compound, symmetry, case, theory, result
ordered Cd₀.₂Zn₀.₈Te, P3m1, -1% (0001) biaxial strain, DFT (LDA), theoretical smallest direct gap 0.747 eV
Ta₂NbV₃Mn₆, Cmmm, -, HSE12, D(E) averaged from about 0.4 eV below to about 0.4 eV above EF 0.178 states/eV per atom
Mg₂LiTlSe₄, Cm, -, DFT-r2SCAN, hole effective mass (harmonic mean over directions) 0.492 m_0
MgCdSeS, Pmm2, -0.75% (001) biaxial strain, r²SCAN+D4, V/N 20 Å^3/atom
Sr₂Ni₃P₄, P4̄m2, -, DFT-r2SCAN, D(E) averaged from about 0.2 eV below to about 0.2 eV above EF 0.497 states/eV per atom
Ti₂Ru, P4/mmm, -, DFT-r2SCAN, "D(E) averaged from about 0.2 eV below to about 0.2 eV above EF 0.832 states/eV per atom; Drude plasma energy ħω_p averaged over directions 4.023 eV; intraband plasma frequency ωp (E ∥ ab) 4.382 eV; bare c-axis plasma frequency ωp,c 3.185 eV; ρ × λ (directional average) 11.33 10⁻¹⁶ Ω m²; resistivity–mean free path product in the basal plane 9.757 10⁻¹⁶ Ω m²"
GeSi₂C₃, Cm, "(001) plane strained biaxially by +2%, remaining dimensions unchanged", HSE03, theoretical bandgap energy 1.1 eV
NiPdZn₂As₂, P4̄m2, -, PET-OMat-S (machine-learned potential), polycrystalline shear modulus in the Voigt-Reuss-Hill approximation 24.61 GPa; Hill Young's modulus EH 68.40 GPa; C11 140.6 GPa; C12 70.89 GPa; C13 94.03 GPa; C33 131.6 GPa